Computed values

r²SCAN run on tetragonal Pb8Fe2O11 (space group P4/nnc, no. 126) finished: density = 7.66 g cm⁻³, E_hull (compound itself excluded from the hull) = 54 meV atom⁻¹, cohesive energy = 4.30 eV atom⁻¹
r²SCAN run on orthorhombic Rb6Cu3MnTa2Se4S8 (space group Fddd, no. 70) finished: density = 4.03 g cm⁻³, E_hull (compound itself excluded from the hull) = 38 meV atom⁻¹, cohesive energy = 4.00 eV atom⁻¹
r2SCAN+rVV10 run on Rh2Hg5As4 (space group P4/mnc) finished: density = 10.90 g cm⁻³, E_hull (compound itself excluded from the hull) = 286 meV atom⁻¹, cohesive energy = 2.54 eV atom⁻¹, density of states at the Fermi energy = 0.42 per eV per atom
r²SCAN run on monoclinic CsSb2O4(PO4) (space group C2/m, no. 12) finished: density = 4.56 g cm⁻³, E_hull (compound itself excluded from the hull) = -26 meV atom⁻¹, cohesive energy = 4.59 eV atom⁻¹
r²SCAN run on Sr5Si2BrF (space group I4/mcm) finished: density = 3.43 g cm⁻³, cohesive energy = 3.61 eV atom⁻¹, density of states at the Fermi energy = 0.013 per eV per atom
r2SCAN+D4 run on triclinic SbI3Br2Cl6 (space group P-1, no. 2) finished: density = 3.58 g cm⁻³, E_hull (compound itself excluded from the hull) = -5 meV atom⁻¹
r2SCAN+rVV10 run on LiMoSe2 (space group P-1) finished: density = 6.15 g cm⁻³, E_hull (compound itself excluded from the hull) = 92 meV atom⁻¹, cohesive energy = 4.13 eV atom⁻¹
r²SCAN run on ZrTi3N4 (space group Cmmm) finished: density = 5.94 g cm⁻³, E_hull (compound itself excluded from the hull) = 52 meV atom⁻¹, cohesive energy = 6.75 eV atom⁻¹, density of states at the Fermi energy = 0.39 per eV per atom
r²SCAN run on cubic Pb4Re6O19 (space group I23, no. 197) finished: density = 9.43 g cm⁻³, E_hull (compound itself excluded from the hull) = -12 meV atom⁻¹, cohesive energy = 5.38 eV atom⁻¹, density of states at the Fermi energy = 0.31 per eV per atom
r²SCAN run on orthorhombic Ba2Sc2O5 (space group Pbam, no. 55) finished: density = 5.24 g cm⁻³, E_hull (compound itself excluded from the hull) = 18 meV atom⁻¹, cohesive energy = 6.35 eV atom⁻¹
r2SCAN+rVV10 run on orthorhombic Ca6MgRh2 (space group Immm, no. 71) finished: density = 2.99 g cm⁻³, E_hull (compound itself excluded from the hull) = 27 meV atom⁻¹, cohesive energy = 3.21 eV atom⁻¹, density of states at the Fermi energy = 0.61 per eV per atom
rev-vdW-DF2 run on orthorhombic SrSmGaO4 (space group Pna21, no. 33) finished: density = 6.71 g cm⁻³, E_hull (compound itself excluded from the hull) = 36 meV atom⁻¹
r2SCAN+rVV10 run on monoclinic BaSb2Te4 (space group C2/m, no. 12) finished: density = 5.50 g cm⁻³, E_hull (compound itself excluded from the hull) = 71 meV atom⁻¹, cohesive energy = 3.15 eV atom⁻¹
r2SCAN+rVV10 run on monoclinic FeSbS (space group P21/c, no. 14) finished: density = 7.13 g cm⁻³, E_hull (compound itself excluded from the hull) = 59 meV atom⁻¹, cohesive energy = 3.89 eV atom⁻¹; vs measured: density = 6.72 g/cm³ (gudmundite)
r2SCAN+rVV10 run on monoclinic La5RhTe4 (space group C2/m, no. 12) finished: density = 6.65 g cm⁻³, E_hull (compound itself excluded from the hull) = 27 meV atom⁻¹, cohesive energy = 5.30 eV atom⁻¹, density of states at the Fermi energy = 0.66 per eV per atom
r²SCAN run on cubic NiIrSi (space group F-43m, no. 216) finished: density = 11.49 g cm⁻³, E_hull (compound itself excluded from the hull) = -10 meV atom⁻¹, cohesive energy = 6.06 eV atom⁻¹, density of states at the Fermi energy = 0.39 per eV per atom